Calculated properties

crystal  space group  method  remark  energy relative to the composition-weighted average of CdZnSn2O6 and CdZnGe2O6 in their R3 forms [meV/atom]
CdZnSnGeO6  R3  PBE+D3(BJ)  doubtful: it includes the strain energy of another functional's geometry  14.47